Relaxed structures from a DFT study of Al on Zn's site at the threading edge (a-type) dislocation in ZnO (P63mc)

They can include metastable forms and reference structures, such as a clean host or a free molecule. Learned potentials proposed many of the starting structures, and made any amorphous part.

The defect in the perfect supercell (AlO336Zn335, charge +1), relaxed in r2SCAN:
672
Lattice="17.7938 -19.6126 0 21.0291 19.6126 0 0 0 10.4225" pbc="T T T"
Al 17.794 -17.744 0.022
Zn 16.165 -14.947 0.016
Zn 19.423 -14.946 0.015
Zn 17.794 -12.133 0.003
Zn 1.609 -0.941 0.016
Zn 4.861 -0.938 0.003
Zn 33.962 -0.938 0.003
Zn 37.213 -0.942 0.016
Zn 3.238 1.879 0.015
Zn 35.585 1.879 0.016
O 17.795 -17.745 1.816
O 16.183 -14.959 1.984
O 19.405 -14.959 1.983
O 22.639 -14.948 1.974
O 14.566 -12.152 1.97
O 17.794 -12.152 1.979
O 21.021 -12.152 1.97
O 11.327 -12.144 1.966
O 24.261 -12.144 1.966
O 9.707 -9.34 1.963
O 12.944 -9.345 1.964
O 16.177 -9.345 1.967
O 19.41 -9.345 1.967
O 22.643 -9.345 1.964
O 25.881 -9.341 1.962
O 8.087 -6.536 1.963
O 11.324 -6.539 1.962
O 14.559 -6.54 1.963
O 17.794 -6.541 1.963
O 21.028 -6.541 1.962
O 24.263 -6.54 1.961
O 27.5 -6.538 1.961
O 30.737 -6.535 1.962
O 6.466 -3.732 1.967
O 9.704 -3.735 1.963
O 12.94 -3.737 1.962
O 16.176 -3.737 1.961
O 19.411 -3.737 1.961
O 22.647 -3.737 1.961
O 25.883 -3.736 1.961
O 29.12 -3.734 1.963
O 32.357 -3.731 1.967
O 1.607 -0.919 1.984
O 4.844 -0.928 1.979
O 8.083 -0.932 1.967
O 11.32 -0.934 1.962
O 14.557 -0.934 1.961
O 17.794 -0.934 1.96
O 21.029 -0.934 1.96
O 24.266 -0.934 1.96
O 27.502 -0.933 1.962
O 30.74 -0.932 1.967
O 33.979 -0.928 1.979
O 37.216 -0.919 1.984
O 3.218 1.87 1.984
O 6.458 1.867 1.97
O 9.699 1.868 1.964
O 12.938 1.868 1.961
O 16.175 1.868 1.96
O 19.412 1.868 1.96
O 22.648 1.868 1.96
O 25.885 1.868 1.961
O 29.124 1.868 1.964
O 32.365 1.867 1.97
O 35.605 1.871 1.984
O 8.084 4.668 1.965
O 11.321 4.67 1.962
O 14.558 4.67 1.96
O 17.794 4.67 1.96
O 21.029 4.67 1.96
O 24.265 4.671 1.96
O 27.502 4.67 1.962
O 30.739 4.668 1.965
O 33.978 4.665 1.974
O 9.704 7.471 1.962
O 12.941 7.473 1.961
O 16.176 7.473 1.96
O 19.412 7.473 1.96
O 22.647 7.473 1.96
O 25.883 7.473 1.961
O 29.119 7.472 1.962
O 11.323 10.274 1.961
O 14.56 10.276 1.961
O 17.795 10.277 1.962
O 21.029 10.277 1.962
O 24.264 10.277 1.962
O 27.499 10.276 1.962
O 16.179 13.082 1.964
O 19.412 13.081 1.965
O 22.646 13.081 1.965
O 25.879 13.081 1.964
O 17.799 15.89 1.97
O 21.029 15.887 1.974
O 24.259 15.889 1.97
Zn 14.549 -15.871 2.624
Zn 17.794 -15.867 2.621
Zn 21.039 -15.871 2.624
Zn 12.937 -13.072 2.598
Zn 16.175 -13.073 2.611
Zn 19.413 -13.074 2.61
Zn 22.65 -13.071 2.598
Zn 11.322 -10.271 2.591
Zn 14.558 -10.274 2.594
Zn 17.794 -10.27 2.598
Zn 21.03 -10.274 2.594
Zn 24.266 -10.271 2.591
Zn 27.501 -10.272 2.589
Zn 9.705 -7.471 2.59
Zn 12.941 -7.472 2.59
Zn 16.176 -7.47 2.591
Zn 19.412 -7.47 2.591
Zn 22.647 -7.471 2.589
Zn 25.882 -7.471 2.588
Zn 29.117 -7.471 2.589
Zn 4.852 -4.669 2.594
Zn 8.089 -4.67 2.592
Zn 11.325 -4.67 2.589
Zn 14.559 -4.669 2.588
Zn 17.794 -4.668 2.588
Zn 21.029 -4.669 2.588
Zn 24.264 -4.67 2.588
Zn 27.498 -4.67 2.589
Zn 30.733 -4.67 2.591
Zn 3.236 -1.869 2.611
Zn 6.473 -1.869 2.598
Zn 9.708 -1.868 2.591
Zn 12.942 -1.867 2.588
Zn 16.177 -1.867 2.588
Zn 19.412 -1.867 2.587
Zn 22.646 -1.867 2.587
Zn 25.881 -1.868 2.588
Zn 29.115 -1.868 2.591
Zn 32.349 -1.869 2.598
Zn 35.587 -1.869 2.611
Zn 1.626 0.93 2.621
Zn 4.856 0.934 2.611
Zn 8.089 0.935 2.594
Zn 11.324 0.935 2.589
Zn 14.559 0.935 2.588
Zn 17.794 0.935 2.587
Zn 21.029 0.934 2.587
Zn 24.264 0.934 2.587
Zn 27.499 0.934 2.589
Zn 30.734 0.934 2.594
Zn 33.968 0.934 2.611
Zn 37.198 0.931 2.621
Zn 6.476 3.737 2.598
Zn 9.709 3.737 2.591
Zn 12.943 3.736 2.588
Zn 16.177 3.736 2.587
Zn 19.411 3.736 2.587
Zn 22.646 3.736 2.587
Zn 25.88 3.736 2.588
Zn 29.114 3.736 2.591
Zn 32.347 3.737 2.597
Zn 8.091 6.539 2.592
Zn 11.326 6.538 2.589
Zn 14.56 6.538 2.588
Zn 17.794 6.537 2.587
Zn 21.029 6.537 2.587
Zn 24.263 6.537 2.588
Zn 27.498 6.538 2.589
Zn 30.732 6.539 2.592
Zn 12.942 9.34 2.588
Zn 16.176 9.338 2.588
Zn 19.411 9.338 2.588
Zn 22.646 9.338 2.588
Zn 25.881 9.339 2.588
Zn 29.115 9.34 2.589
Zn 14.559 12.141 2.589
Zn 17.793 12.139 2.591
Zn 21.029 12.138 2.592
Zn 24.265 12.139 2.591
Zn 27.499 12.142 2.59
Zn 16.176 14.943 2.594
Zn 19.41 14.939 2.598
Zn 22.648 14.939 2.598
Zn 21.029 17.734 2.625
O 14.566 -15.882 4.6
O 17.793 -15.894 4.582
O 21.021 -15.882 4.6
O 12.945 -13.078 4.576
O 16.18 -13.087 4.588
O 19.408 -13.087 4.588
O 22.643 -13.079 4.576
O 11.326 -10.275 4.57
O 14.561 -10.279 4.573
O 17.794 -10.278 4.575
O 21.026 -10.28 4.573
O 24.262 -10.275 4.569
O 27.498 -10.274 4.567
O 9.707 -7.472 4.568
O 12.942 -7.474 4.568
O 16.177 -7.474 4.569
O 19.411 -7.474 4.569
O 22.645 -7.474 4.568
O 25.881 -7.472 4.567
O 29.117 -7.471 4.567
O 4.849 -4.664 4.573
O 8.087 -4.668 4.57
O 11.323 -4.67 4.568
O 14.559 -4.671 4.567
O 17.794 -4.671 4.567
O 21.029 -4.671 4.566
O 24.264 -4.671 4.566
O 27.5 -4.67 4.567
O 30.736 -4.668 4.569
O 3.227 -1.859 4.588
O 6.467 -1.866 4.576
O 9.704 -1.868 4.57
O 12.94 -1.868 4.567
O 16.176 -1.868 4.566
O 19.411 -1.868 4.566
O 22.647 -1.868 4.566
O 25.882 -1.868 4.566
O 29.119 -1.867 4.569
O 32.356 -1.866 4.576
O 35.596 -1.859 4.588
O 1.602 0.943 4.582
O 4.841 0.937 4.588
O 8.082 0.935 4.573
O 11.321 0.934 4.568
O 14.557 0.934 4.566
O 17.794 0.934 4.565
O 21.03 0.934 4.565
O 24.266 0.934 4.566
O 27.502 0.934 4.568
O 30.741 0.935 4.573
O 33.982 0.937 4.588
O 37.22 0.943 4.582
O 6.466 3.734 4.576
O 9.703 3.735 4.569
O 12.94 3.736 4.566
O 16.176 3.736 4.566
O 19.412 3.737 4.565
O 22.647 3.737 4.565
O 25.883 3.736 4.566
O 29.12 3.735 4.569
O 32.357 3.734 4.576
O 8.085 6.536 4.57
O 11.322 6.538 4.567
O 14.558 6.538 4.566
O 17.794 6.539 4.566
O 21.03 6.539 4.566
O 24.265 6.539 4.566
O 27.501 6.538 4.567
O 30.738 6.537 4.57
O 12.941 9.341 4.566
O 16.176 9.341 4.566
O 19.412 9.342 4.567
O 22.647 9.342 4.567
O 25.883 9.341 4.567
O 29.118 9.34 4.568
O 14.56 12.144 4.568
O 17.794 12.145 4.569
O 21.029 12.145 4.57
O 24.264 12.145 4.569
O 27.499 12.144 4.568
O 16.18 14.948 4.573
O 19.412 14.948 4.576
O 22.646 14.948 4.576
O 21.029 17.754 4.6
Zn 17.793 -17.745 5.245
Zn 16.177 -14.941 5.226
Zn 19.41 -14.942 5.226
Zn 22.654 -14.939 5.207
Zn 11.32 -12.139 5.199
Zn 14.556 -12.139 5.205
Zn 17.794 -12.134 5.208
Zn 21.031 -12.139 5.205
Zn 24.268 -12.138 5.199
Zn 9.705 -9.339 5.196
Zn 12.941 -9.338 5.197
Zn 16.175 -9.335 5.199
Zn 19.413 -9.335 5.199
Zn 22.647 -9.337 5.197
Zn 25.883 -9.338 5.195
Zn 8.09 -6.539 5.196
Zn 11.325 -6.537 5.195
Zn 14.559 -6.535 5.195
Zn 17.794 -6.534 5.196
Zn 21.03 -6.535 5.195
Zn 24.264 -6.537 5.194
Zn 27.498 -6.538 5.194
Zn 30.733 -6.539 5.195
Zn 6.474 -3.738 5.199
Zn 9.709 -3.737 5.196
Zn 12.943 -3.735 5.194
Zn 16.177 -3.734 5.194
Zn 19.412 -3.734 5.194
Zn 22.646 -3.734 5.193
Zn 25.88 -3.736 5.194
Zn 29.114 -3.737 5.196
Zn 32.349 -3.739 5.199
Zn 1.62 -0.934 5.226
Zn 4.859 -0.937 5.208
Zn 8.093 -0.934 5.199
Zn 11.327 -0.934 5.195
Zn 14.56 -0.933 5.194
Zn 17.794 -0.933 5.193
Zn 21.029 -0.933 5.193
Zn 24.263 -0.933 5.193
Zn 27.496 -0.934 5.195
Zn 30.73 -0.935 5.199
Zn 33.963 -0.938 5.208
Zn 37.203 -0.934 5.226
Zn 3.236 1.866 5.226
Zn 6.475 1.869 5.205
Zn 9.709 1.868 5.197
Zn 12.943 1.868 5.194
Zn 16.177 1.869 5.193
Zn 19.412 1.868 5.193
Zn 22.646 1.868 5.193
Zn 25.88 1.868 5.194
Zn 29.114 1.868 5.197
Zn 32.348 1.868 5.205
Zn 35.586 1.866 5.226
Zn 8.093 4.671 5.199
Zn 11.326 4.67 5.195
Zn 14.56 4.67 5.193
Zn 17.794 4.67 5.193
Zn 21.029 4.67 5.193
Zn 24.263 4.67 5.193
Zn 27.497 4.67 5.195
Zn 30.73 4.671 5.198
Zn 33.963 4.673 5.207
Zn 9.708 7.473 5.195
Zn 12.942 7.472 5.194
Zn 16.177 7.471 5.193
Zn 19.411 7.471 5.193
Zn 22.646 7.471 5.193
Zn 25.881 7.471 5.194
Zn 29.115 7.473 5.195
Zn 11.323 10.273 5.194
Zn 14.558 10.273 5.194
Zn 17.793 10.271 5.194
Zn 21.029 10.271 5.195
Zn 24.265 10.272 5.195
Zn 27.499 10.273 5.195
Zn 16.175 13.073 5.197
Zn 19.41 13.071 5.198
Zn 22.647 13.071 5.198
Zn 25.883 13.074 5.197
Zn 17.792 15.873 5.205
Zn 21.029 15.868 5.207
Zn 24.265 15.874 5.205
O 17.793 -17.745 7.221
O 16.189 -14.953 7.213
O 19.397 -14.954 7.213
O 22.643 -14.945 7.186
O 11.325 -12.143 7.178
O 14.562 -12.148 7.185
O 17.794 -12.144 7.187
O 21.025 -12.148 7.185
O 24.262 -12.143 7.177
O 9.706 -9.34 7.174
O 12.943 -9.343 7.176
O 16.176 -9.342 7.178
O 19.411 -9.342 7.178
O 22.645 -9.343 7.176
O 25.881 -9.341 7.173
O 8.087 -6.537 7.174
O 11.323 -6.539 7.174
O 14.558 -6.539 7.174
O 17.794 -6.54 7.174
O 21.029 -6.54 7.174
O 24.264 -6.539 7.173
O 27.5 -6.538 7.173
O 30.736 -6.536 7.174
O 6.468 -3.734 7.178
O 9.704 -3.736 7.175
O 12.94 -3.736 7.173
O 16.176 -3.737 7.172
O 19.411 -3.737 7.172
O 22.647 -3.736 7.172
O 25.882 -3.736 7.172
O 29.119 -3.735 7.174
O 32.355 -3.734 7.178
O 1.615 -0.917 7.213
O 4.851 -0.932 7.187
O 8.086 -0.933 7.178
O 11.322 -0.933 7.174
O 14.558 -0.934 7.172
O 17.794 -0.934 7.171
O 21.029 -0.934 7.171
O 24.265 -0.934 7.172
O 27.501 -0.933 7.174
O 30.737 -0.932 7.178
O 33.972 -0.932 7.187
O 37.207 -0.917 7.213
O 3.219 1.861 7.213
O 6.463 1.868 7.185
O 9.702 1.868 7.176
O 12.939 1.868 7.172
O 16.175 1.868 7.171
O 19.412 1.868 7.171
O 22.648 1.868 7.171
O 25.884 1.868 7.172
O 29.121 1.868 7.176
O 32.359 1.868 7.185
O 35.603 1.861 7.213
O 8.085 4.669 7.177
O 11.322 4.67 7.173
O 14.558 4.67 7.172
O 17.794 4.67 7.171
O 21.029 4.67 7.171
O 24.265 4.67 7.172
O 27.501 4.67 7.173
O 30.737 4.669 7.177
O 33.973 4.668 7.186
O 9.705 7.471 7.174
O 12.941 7.472 7.172
O 16.177 7.473 7.172
O 19.412 7.473 7.172
O 22.647 7.473 7.172
O 25.883 7.473 7.172
O 29.118 7.472 7.174
O 11.324 10.274 7.173
O 14.559 10.275 7.173
O 17.794 10.275 7.173
O 21.029 10.276 7.174
O 24.264 10.275 7.173
O 27.499 10.275 7.173
O 16.178 13.079 7.176
O 19.412 13.079 7.177
O 22.646 13.079 7.177
O 25.88 13.079 7.176
O 17.797 15.884 7.185
O 21.029 15.881 7.186
O 24.261 15.884 7.185
Zn 14.548 -15.871 7.814
Zn 17.793 -15.877 7.829
Zn 21.039 -15.871 7.814
Zn 12.936 -13.07 7.81
Zn 16.176 -13.065 7.813
Zn 19.412 -13.065 7.813
Zn 22.652 -13.07 7.809
Zn 11.321 -10.271 7.803
Zn 14.558 -10.27 7.806
Zn 17.794 -10.265 7.807
Zn 21.03 -10.27 7.806
Zn 24.267 -10.271 7.803
Zn 27.501 -10.272 7.801
Zn 9.706 -7.471 7.801
Zn 12.941 -7.47 7.802
Zn 16.176 -7.467 7.802
Zn 19.412 -7.467 7.802
Zn 22.647 -7.47 7.801
Zn 25.882 -7.471 7.8
Zn 29.117 -7.472 7.8
Zn 4.855 -4.672 7.805
Zn 8.091 -4.671 7.803
Zn 11.325 -4.67 7.801
Zn 14.559 -4.668 7.8
Zn 17.794 -4.667 7.8
Zn 21.029 -4.668 7.8
Zn 24.264 -4.669 7.799
Zn 27.498 -4.67 7.8
Zn 30.731 -4.672 7.802
Zn 3.244 -1.872 7.814
Zn 6.478 -1.871 7.807
Zn 9.71 -1.869 7.802
Zn 12.943 -1.867 7.8
Zn 16.177 -1.867 7.799
Zn 19.412 -1.866 7.799
Zn 22.646 -1.867 7.799
Zn 25.88 -1.868 7.8
Zn 29.113 -1.869 7.802
Zn 32.345 -1.872 7.807
Zn 35.579 -1.873 7.813
Zn 1.618 0.934 7.829
Zn 4.862 0.93 7.813
Zn 8.093 0.933 7.805
Zn 11.326 0.935 7.801
Zn 14.56 0.935 7.799
Zn 17.794 0.935 7.799
Zn 21.029 0.934 7.798
Zn 24.263 0.934 7.799
Zn 27.497 0.934 7.801
Zn 30.73 0.933 7.805
Zn 33.961 0.929 7.813
Zn 37.204 0.933 7.83
Zn 6.478 3.738 7.809
Zn 9.71 3.737 7.802
Zn 12.943 3.736 7.8
Zn 16.177 3.736 7.799
Zn 19.411 3.736 7.798
Zn 22.646 3.736 7.799
Zn 25.88 3.736 7.8
Zn 29.113 3.736 7.802
Zn 32.345 3.738 7.809
Zn 8.092 6.54 7.803
Zn 11.326 6.538 7.801
Zn 14.56 6.537 7.799
Zn 17.794 6.537 7.799
Zn 21.029 6.537 7.799
Zn 24.263 6.537 7.799
Zn 27.497 6.538 7.801
Zn 30.731 6.54 7.803
Zn 12.942 9.339 7.8
Zn 16.176 9.338 7.8
Zn 19.411 9.337 7.8
Zn 22.646 9.337 7.8
Zn 25.881 9.338 7.8
Zn 29.115 9.34 7.801
Zn 14.558 12.14 7.801
Zn 17.793 12.138 7.802
Zn 21.029 12.137 7.803
Zn 24.265 12.138 7.802
Zn 27.499 12.141 7.802
Zn 16.173 14.94 7.805
Zn 19.409 14.936 7.809
Zn 22.648 14.937 7.809
Zn 21.029 17.733 7.814
O 14.573 -15.886 9.795
O 21.014 -15.885 9.795
O 12.951 -13.082 9.789
O 16.195 -13.109 9.796
O 19.393 -13.108 9.795
O 22.636 -13.082 9.788
O 11.328 -10.277 9.781
O 14.566 -10.287 9.785
O 17.794 -10.282 9.786
O 21.022 -10.287 9.785
O 24.26 -10.277 9.781
O 27.497 -10.275 9.779
O 9.707 -7.472 9.78
O 12.944 -7.477 9.78
O 16.177 -7.475 9.781
O 19.41 -7.475 9.781
O 22.643 -7.478 9.78
O 25.88 -7.473 9.778
O 29.117 -7.471 9.779
O 4.846 -4.657 9.785
O 8.086 -4.668 9.781
O 11.324 -4.672 9.779
O 14.559 -4.671 9.778
O 17.794 -4.671 9.778
O 21.029 -4.671 9.778
O 24.263 -4.672 9.778
O 27.5 -4.67 9.779
O 30.737 -4.667 9.781
O 6.464 -1.864 9.786
O 9.703 -1.868 9.781
O 12.94 -1.868 9.778
O 16.176 -1.868 9.777
O 19.411 -1.868 9.777
O 22.647 -1.868 9.777
O 25.883 -1.868 9.778
O 29.12 -1.867 9.781
O 32.359 -1.864 9.786
O 3.216 -1.835 9.796
O 35.607 -1.835 9.796
O 4.815 0.935 9.796
O 8.074 0.934 9.785
O 11.317 0.934 9.78
O 14.556 0.935 9.778
O 17.793 0.935 9.777
O 21.03 0.934 9.777
O 24.267 0.934 9.777
O 27.506 0.934 9.78
O 30.749 0.934 9.785
O 34.008 0.935 9.796
O 6.46 3.73 9.788
O 9.7 3.734 9.781
O 12.938 3.736 9.778
O 16.175 3.737 9.777
O 19.412 3.737 9.777
O 22.648 3.737 9.777
O 25.885 3.736 9.778
O 29.123 3.734 9.781
O 32.363 3.73 9.788
O 8.082 6.534 9.782
O 11.321 6.537 9.779
O 14.558 6.539 9.777
O 17.794 6.54 9.777
O 21.03 6.54 9.777
O 24.266 6.539 9.778
O 27.503 6.538 9.779
O 30.741 6.535 9.782
O 12.941 9.341 9.778
O 16.176 9.342 9.778
O 19.412 9.344 9.778
O 22.647 9.344 9.779
O 25.883 9.342 9.779
O 29.119 9.34 9.78
O 14.561 12.147 9.78
O 17.795 12.148 9.781
O 21.029 12.149 9.782
O 24.264 12.148 9.781
O 27.498 12.146 9.78
O 16.183 14.956 9.785
O 19.412 14.956 9.788
O 22.646 14.956 9.788
O 21.029 17.762 9.795
O 17.794 -16.05 9.868
O 1.468 1.021 9.868
O 37.355 1.02 9.869
Zn 22.65 -14.941 10.419
Zn 11.325 -12.141 10.41
Zn 14.566 -12.146 10.414
Zn 21.022 -12.146 10.414
Zn 24.263 -12.14 10.41
Zn 9.707 -9.34 10.407
Zn 12.944 -9.342 10.409
Zn 16.177 -9.336 10.412
Zn 19.412 -9.335 10.412
Zn 22.644 -9.341 10.408
Zn 25.881 -9.339 10.406
Zn 8.09 -6.539 10.407
Zn 11.326 -6.539 10.407
Zn 14.559 -6.536 10.407
Zn 17.794 -6.534 10.407
Zn 21.029 -6.535 10.407
Zn 24.263 -6.538 10.405
Zn 27.498 -6.538 10.406
Zn 30.733 -6.539 10.407
Zn 6.474 -3.738 10.412
Zn 9.709 -3.737 10.408
Zn 12.943 -3.735 10.406
Zn 16.177 -3.734 10.405
Zn 19.412 -3.734 10.405
Zn 22.646 -3.735 10.405
Zn 25.88 -3.736 10.405
Zn 29.114 -3.737 10.407
Zn 32.348 -3.738 10.412
Zn 8.092 -0.935 10.412
Zn 11.326 -0.934 10.407
Zn 14.56 -0.933 10.405
Zn 17.794 -0.932 10.404
Zn 21.029 -0.933 10.404
Zn 24.263 -0.933 10.405
Zn 27.497 -0.934 10.407
Zn 30.73 -0.936 10.412
Zn 6.463 1.864 10.414
Zn 9.704 1.867 10.408
Zn 12.941 1.868 10.405
Zn 16.176 1.869 10.404
Zn 19.412 1.869 10.404
Zn 22.647 1.868 10.404
Zn 25.882 1.868 10.405
Zn 29.119 1.867 10.408
Zn 32.359 1.863 10.414
Zn 8.089 4.669 10.41
Zn 11.324 4.67 10.406
Zn 14.559 4.67 10.405
Zn 17.794 4.67 10.404
Zn 21.029 4.67 10.404
Zn 24.264 4.67 10.404
Zn 27.499 4.669 10.406
Zn 30.734 4.669 10.41
Zn 33.967 4.67 10.419
Zn 9.706 7.471 10.406
Zn 12.941 7.472 10.405
Zn 16.176 7.472 10.404
Zn 19.412 7.472 10.404
Zn 22.647 7.472 10.405
Zn 25.882 7.472 10.405
Zn 29.117 7.472 10.407
Zn 11.323 10.273 10.406
Zn 14.559 10.274 10.405
Zn 17.793 10.274 10.406
Zn 21.029 10.274 10.406
Zn 24.265 10.274 10.406
Zn 27.5 10.274 10.406
Zn 16.176 13.078 10.408
Zn 19.41 13.076 10.41
Zn 22.648 13.076 10.41
Zn 25.882 13.079 10.408
Zn 17.793 15.885 10.414
Zn 21.029 15.874 10.419
Zn 24.264 15.886 10.414
